We ran r2SCAN+rVV10 on a (001) slab of FeSb2Se4 in C2/m, no. 12 (top layer Se, then Sb, from the bulk band edges) and found that its E_vac − E_CBM is 3.89 eV.
When K_Ba in BaAl2O(BO3)2 in R32, no. 155 is calculated with DD-RSH-CAM (remark: further charges may be stable), the (0/−1) acceptor level above the valence band is 2.47 eV and the (0/−1) acceptor level below the conduction band is 6.78 eV.
When Au_Mo in 2H-MoS2 in P63/mmc, no. 194 is calculated with r2SCAN+rVV10 with HSE06 band edges, the zero-phonon line for electron capture in charge state 0 is 0.75 eV, the E_rel (e⁻ capture at q = 0) is 0.06 eV, the emission peak energy for radiative electron capture in charge state 0 is 0.69 eV and the emission bandwidth at room temperature for electron capture by a center of charge 0 is 0.13 eV.
When a (111) slab of ScInGa2 in P4/mmm, no. 123 (top layer ScInGa2, then ScInGa2) is calculated with r2SCAN, the surface energy γ is 0.73 J m⁻².
When a random alloy of Ti0.75Hf0.25Si in Pnma is calculated with r2SCAN, the ΔEf is -0.79 eV/atom.
When O vacancy in Li2GeO3 in Cmc21 (site 8b at 0.15 0.18 0.4) is calculated with HSE06 (remark: further charges may be stable), the (+2/0) transition level above the valence band is 2.22 eV and the (+2/0) transition level below the conduction band is 3.45 eV.
We ran r2SCAN on the (100) surface of Sc2RuAg3 in P4/mmm (ending in Sc2Ag over RuAg2 and, on the other side, ending in RuAg2 over Sc2Ag) and found that its mean surface energy γ is 1.66 J m⁻² and its mean surface stress (fxx + fyy)/2 (tension positive) is 1.6 N/m.
In experiments on Ag2SnSe3 (phase not stated), the band gap is 0.81 eV (293 K, photoelectric measurements). We ran r2SCAN+rVV10 on Ag2SnSe3 in Imm2, no. 44 and found that its calculated band gap with SOC is 0.00 eV.
We ran HSE06 on V_O-F_O in bixbyite Sc2O3 and found that its binding energy of the complex for Fermi level at the host's own trapped hole's level (positive means attraction) is -0.43 eV, its binding energy of the complex for Fermi level in the middle of the gap (positive means attraction) is -0.43 eV, its binding energy of the complex for Fermi level at the conduction band minimum (positive means attraction) is 0.00 eV and its binding energy of the complex for neutral pair from neutral constituents (positive means attraction) is 0.23 eV.
When a (110) slab of NiNb2O6 in P42/mnm, no. 136 (top layer 2 O, then O, from the bulk band edges) is calculated with HSE06, the E_vac − E_CBM is 4.84 eV.
We ran r2SCAN+rVV10 on a (101) slab of CuAlTe2 in I-42d, no. 122 (top layer Cu, then Te, from the bulk band edges) and found that its ionization potential is 4.91 eV.
When a random alloy of CdSn0.233Si0.767P2 in I-42d is calculated with r2SCAN+rVV10, the ΔEf is -0.24 eV/atom.
Experiment gives SiC (6H, P63mc) a defect level above the valence band of 723 meV, or 0.723 eV (for B, acceptor, cubic site, photoluminescence) and a defect level above the valence band of 300 meV (for B, acceptor). When B_Si in 6H-SiC in P63mc, no. 186 (2b position, fractional coordinates 1/3, 2/3, 0.17) is calculated with HSE06 (remark: further charges may be stable), the (+1/0) donor level above the valence band is 0.27 eV, the (+1/0) donor level below the conduction band is 2.65 eV, the (0/−1) acceptor level above the valence band is 0.37 eV and the (0/−1) acceptor level below the conduction band is 2.54 eV.
We ran RPA+ on HSE06's orbitals on Cu migration by the interstitial mechanism in SnO2 (rutile, charge +2, unpaired electrons: 1) (remark: this method missed its lab check) and found that its energy barrier to migration along [0 0 1] is 0.28 eV.
When BaTa6O16 in Amm2 is calculated with r2SCAN, the E_above_hull is 7 meV/atom, the atomization energy per atom is 7.30 eV/atom, the density ρ is 8.14 g/cm^3 and the formation energy with SOC is -3.155 eV/atom.
We ran r2SCAN on a (101) slab of Ni5Zn2Al in I4/mmm, no. 139 (top layer Zn, then Ni and Al) and found that its work function Φ is 4.43 eV.